Computed values

RuIn3 (P42/mnm), +1.2% biaxial strain in the (001) plane
functional: DFT-r2SCAN
V/N: 22.8 Å³ per atom

hexagonal ordered W$_{0.5}$Mo$_{0.5}$STe (P$\bar{6}$m2), under +2.25% shear between [11$\bar{2}$0] and [0001]
functional: PBE+D3(BJ)
lowest ω$_{opt}$(Γ) (< 0 if imaginary): 28.51 cm^-1

rhombohedral PbZnSSe (R3m)
functional: DFT-PBEsol
remark: without LO-TO splitting
highest Γ-point phonon frequency: 295 cm^-1

monoclinic ordered Mg$_{0.5}$Zn$_{0.5}$H$_{2}$O$_{2}$ (P2/m), +1.2% isotropic strain within the (100) plane
functional: PBE+D3(BJ)
remark: without LO-TO splitting
highest Γ-point phonon frequency: 3714 cm^-1

cubic La$_{2}$TiNiO$_{6}$ (Fm$\bar{3}$m)
functional: DFT-PBEsol
computed band gap: 0.78 eV

PbFeTaO5 (C2/c)
functional: PBE+U
E$_{f}$: -2.40 eV per atom

trigonal HfTiTaN$_{3}$ (P3m1)
functional: DFT (LDA)
V/N: 10.2 Å³ per atom

ZrOS (P213)
functional: DFT-PBEsol
remark: doubtful; without LO-TO splitting
highest Γ-point phonon frequency: 584 cm^-1

rhombohedral ordered LiTa$_{0.5}$Nb$_{0.5}$S$_{3}$ (R3), +1% isotropic strain within the (0001) plane
functional: DFT-PBE
lowest ω$_{opt}$(Γ) (< 0 if imaginary): 64.15 cm^-1

tetragonal Tb$_{4}$CoP (P4/mcc)
functional: DFT-PBE
E$_{f}$: -0.48 eV per atom

orthorhombic ordered GaAs$_{0.75}$Sb$_{0.25}$ (Pmm2)
functional: DFT-r2SCAN
computed band gap: 0.45 eV
experiment: GaAs0.75Sb0.25 (alloy, F-43m): band gap 1.08 eV (film, 300 K, photoemission)

PdNb$_{2}$S$_{6}$, 2D slab
functional: DFT (LDA)
computed band gap: 0.00 eV

C15b HfNi$_{5}$
functional: DFT-PBE
lattice constant a: 6.676 Å
density: 10.54 g/cm³
average nearest-neighbor distance: 2.485 Å
shortest Ni–neighbor distance in the first coordination shell: 2.344 Å
longest Ni bond length in the first coordination shell: 2.891 Å
experiment: a = 6.69 Å (fcc)

tetragonal CsRbPdHgI$_{6}$ (P4/nmm)
functional: optB88-vdW
remark: doubtful: it includes the strain energy of another functional's geometry
ΔE relative to the I$\bar{4}$m2 configuration: -1.094 meV/atom

TaWSe4 (P-6m2), +4.5% biaxial strain in the (0001) plane
functional: rev-vdW-DF2
average DOS within approximately ±0.2 eV of the Fermi level: 0.462 states/eV per atom
strain energy per atom: 52.18 meV/atom
average in-plane stress (tensile positive): 8.213 GPa

orthorhombic PdNi$_{3}$ (Cmmm)
functional: EAM (force field)
lowest ω$_{opt}$(Γ) (< 0 if imaginary): 92.78 cm^-1